| Crystal | Space group | Case | Functional | Remark | Result |
|---|---|---|---|---|---|
| Na4Li3Ba8AgTe8F8 | P-42m | - | r2SCAN+rVV10 | - | shear modulus 21 GPa; modulus of elasticity 54 GPa |
| Pt₂CuIn | P4/mmm | - | hybrid DFT (HSE06) | - | computed band gap 0.00 eV |
| D019 Co3Pt | P63/mmc | - | DFT (r2SCAN) | - | B0 229 GPa |
| Na₄BaSrO₄ | P3̄m1 | - | hybrid DFT (HSE06) | - | computed band gap 4.28 eV |
| Co₂V₂O₇ | P1̄ | - | hybrid DFT (HSE06) | - | computed direct band gap 2.76 eV |
| Al₂TeSe₂ | Cc | - | r2SCAN+rVV10 | - | density 4.20 g/cm3; energy above the lowest-energy combination of other phases 48 meV atom⁻¹; cohesive energy 3.88 eV/atom |
| ZnAl₂S₄ | P3̄m1 | - | r2SCAN+D4 | - | net spin moment 0.00 μB per atom |
| PbBi₄Si₅O₁₈ | Pm | - | hybrid DFT (HSE06) | - | computed band gap 3.27 eV |
| LiAl₃As₂S₂ | Pmc2₁ | - | hybrid DFT (HSE06) | - | computed band gap 2.62 eV |
| ZnInGaSnN4 | I-4 | - | DFT (r2SCAN) | - | computed direct band gap 0.58 eV |
| SrCaBN2Cl | Pnma | - | r2SCAN+U ΔSCF | - | Stokes shift energy of trivalent cerium 0.55 eV |
| Sr₈Sb₅Br | I4̄ | (100) slab | r2SCAN+rVV10 | perhaps lowered by a distortion | surface energy per unit area 0.65 J m⁻² |
| Pr₂ZrIr | P4/nmm | - | DFT (r2SCAN) | - | density 8.31 g/cm3; energy above the lowest-energy combination of other phases 37 meV atom⁻¹; density of states at the Fermi energy 1.02 per eV per atom |
| La₆Zn₄O₁₃ | Cm | - | r2SCAN+U | - | density 6.62 g/cm3; energy above the lowest-energy combination of other phases 102 meV atom⁻¹ |
| SiN | P6₃/mmc | - | DFT (r2SCAN) | - | B0 83 GPa |
| Hf5In2B8 | P-6m2 | - | DFT (PBEsol) | - | Wulff-averaged surface energy 1.06 J m⁻²; percentage of total facet area from the dominant form in the equilibrium morphology 74 %; flatness of the Wulff construction 5.46; elongation of the equilibrium crystal habit 1; Wadell sphericity of the Wulff polyhedron 0.59; formation energy ΔEf for a 5 nm crystallite -0.720 eV/atom |
| SrNd₂Os₃Si₉ | Fmm2 | - | DFT (r2SCAN) | - | atomic volume 18.1 Å^3/atom |
| Na₈HfSi₆O₁₈ | R3̄m | - | r2SCAN, with faces that a learned potential relaxed and DFT didn't | - | 5 nm particle formation energy from slabs optimized with a machine learning potential rather than DFT -2.641 eV/atom |
| Ga₃Zr₈Si₅Te₈ | Pm | - | DFT (r2SCAN) | - | formation energy from the elements -0.84 eV/atom |
| SnSb3S3Br5 | P1 | (20-1) surface | r2SCAN+rVV10 | - | surface energy per unit area 0.22 J m⁻² |
| Sn₃GeS₈ | P4̄ | (110) slab | r2SCAN+rVV10 | from the mean of two faces 0.5 eV apart | electron affinity (semilocal DFT) 4.54 eV; semilocal IP 6.85 eV |
| Nb₂Ge | P6̄2m | - | DFT (r2SCAN) | - | atomic volume 17.1 Å^3/atom |
| Co₃O₄(OH)₂ | Pnma | - | r2SCAN+U | - | formation energy from the elements -1.10 eV/atom |
| LiMoF7 | P213 | - | r2SCAN+U+rVV10 | - | formation energy from the elements -2.67 eV/atom |
| BaCa4Pt2In | I4/mcm | - | DFT (r2SCAN) | - | shear modulus 18 GPa; modulus of elasticity 48 GPa |
| Mg₄BeGa₄ | C2/m | (201̄) slab | DFT (r2SCAN) | - | surface energy per unit area 0.81 J m⁻² |
| CsMnO₄ | Pnma | - | r2SCAN+rVV10 | - | net spin moment 0.00 μB per atom |
| Cd₅Zn(OH)S₅Cl | P2₁/m | (001) slab | r2SCAN+rVV10 | - | semilocal IP 7.20 eV; electron affinity (semilocal DFT) 5.34 eV |
| LaGd | P6₃/mmc | (202̄3) slab | DFT (r2SCAN) | - | surface energy per unit area 0.83 J m⁻² |
| CuNbSe₂ | Pbca | - | hybrid DFT (HSE06) | - | computed direct band gap 0.59 eV; computed band gap with SOC 0.28 eV |
| LaBiSe | P4/nmm | - | r2SCAN+rVV10 | - | formation energy from the elements -1.68 eV/atom |
| GeAs2O5 | P21 | - | DFT (r2SCAN) | - | formation energy from the elements -1.42 eV/atom |